Simulation summary

We ran HSE06 ΔSCF on r2SCAN+rVV10 geometries on a surface Ga atom (bonded to 3 N, and to Cl of the adsorbate; level with the adsorbate-free surface's top heavy atom) beside intact adsorbed AlMe2Cl on bare GaN(10-10) (coverage 1.01 per nm²) (remark: its lab check passed, but had no case like this; its calibration, in a metal, may not carry over; at best metastable, as a reacted form is lower) and found that its Ga 2p3/2 core-level binding energy (CLBE, from the surface's pre-adsorption vacuum level, aligned to one measured peak) is 1122.41 eV.